DFT-PBE run on Cs2TaNbO6 (space group Pmm2), -3.6% biaxial strain in the (001) plane finished: V/N = 18.0 Å³ per atom
DFT-HSE06 run on AlNaI4, freestanding sheet finished: theoretical band-gap energy = 2.61 eV
DFT-PBE run on Hf3MoN4 (space group Pmn21), +1.6% uniaxial strain along [001] finished: DOS within ~0.4 eV of EF = 0.388 states/eV per atom
DFT-r2SCAN run on ReMoS2Se2 (space group P3m1, no. 156) (remark: doubtful: it includes the strain energy of another functional's geometry) finished: E_form = -0.53 eV per atom
DFT-PBE run on tetragonal ZnF2 finished: low-frequency dielectric constant = 8.3
DFT (LDA) run on InBN2 (space group P-62m, no. 189) finished: V/N = 11.9 Å³ per atom
r2SCAN+SOC run on Nb5Hf3N8 (space group Pmm2, no. 25) finished: DOS within ~0.4 eV of EF = 0.288 states/eV per atom
DFT-PBE run on ordered Ga1.5Al0.5O3 (space group R3, no. 146) finished: a = 5.001 Å, lattice parameter c = 13.50 Å, volumetric mass density = 5.657 g/cm3, mean NN distance = 1.927 Å
DFT-PBEsol run on TaNbIn2Se4 (space group P-6m2) finished: theoretical band-gap energy = 0.00 eV
r2SCAN+rVV10 run on Li2SbNbO6 (space group R-3, no. 148) finished: E_form = -2.34 eV per atom
SevenNet-0 (machine-learned potential) run on GaGeInO4 (space group R3m, no. 160) finished: E_form = -1.47 eV per atom
GFN1-xTB (tight binding) run on ReMo2WSe8 (space group Pmm2, no. 25), +2% biaxial strain in the (010) plane (remark: doubtful: it relaxed to a cell whose proportions differ from the given one's by over 8%) finished: V/N = 20.0 Å³ per atom
HSE06@PBE run on Cs2Ge2Cl3Br3 (space group Cm, no. 8), at 2 GPa finished: theoretical minimum direct energy gap = 0.618 eV
PBE0 run on ScGa2Y3N6 (space group C2/m) finished: theoretical minimum direct energy gap = 3.131 eV
DFT-PBE run on beta-TiLi2O3 (space group C2/c, no. 15) (remark: doubtful) finished: me* = 1.76 m0
PET-OMat-S (machine-learned potential) run on CoCu3 (space group P4/mmm, no. 123) (remark: without LO-TO splitting) finished: maximum zone-center phonon frequency (no LO-TO splitting) = 265 cm^-1